DFT results

cubic BaSnO3(100) covered by monoclinic AlNbO4(001)
functional: r2SCAN+rVV10 with HSE06 band edges
valence offset (film less substrate): -1.09 eV
conduction offset (film less substrate): 1.44 eV

film of hexagonal Mg(0001) on monoclinic Y2GeO5(20-1)
functional: r2SCAN+rVV10
remark: this method failed a lab check: work of separation
work of separation: 0.864 J/m²

TiN(100)/InSe monolayer
functional: r2SCAN+rVV10 with HSE06 band edges
remark: this method failed a lab check: a barrier's change between two contacts, against spectra
electron barrier: -0.126 eV
hole barrier: 2.54 eV

I-42m Zr3GeO8(001) on Pbca HfO2(001)
functional: r2SCAN+rVV10
work of separation: 3.33 J/m²
shortest distance across: 2.11 Å
interface dipole: -0.618 eV

B32 LiGa(111)/cubic K2O(111) contact, fit 3
functional: r2SCAN+rVV10 with HSE06 band edges
remark: this method failed a lab check: a barrier's change between two metals on one substrate
electron barrier: 1.30 eV
hole barrier: 1.92 eV

Pm-3m YPt3(110) on I4/mcm Cr5B3(101)
functional: r2SCAN+rVV10
work of separation: 4.69 J/m²
shortest distance across: 2.02 Å
contact potential: 0.422 eV

film of monoclinic AlNbO4(20-1) on cubic Si(100), fit 2
functional: r2SCAN+rVV10
shortest distance across: 1.73 Å

hexagonal Nd(0001)/cubic AlAs(110) contact
functional: r2SCAN+rVV10 with HSE06 band edges
remark: this method failed a lab check: a barrier's change between two metals on one substrate; 4f levels left out
electron barrier: 0.772 eV
hole barrier: 1.21 eV